Computed values

formula & space group & system & functional & surface energy [J/m²] \\
\hline
Ge2STe & P21/m & (010) slab, 8.0 Å thick layer & DFT (PBEsol) & 0.2 \\
TiZrAs2 & P63mc & (11-20) slab, 5.5 Å thick layer & PET-MAD-S 1.6 (machine-learned potential) & 1.6 \\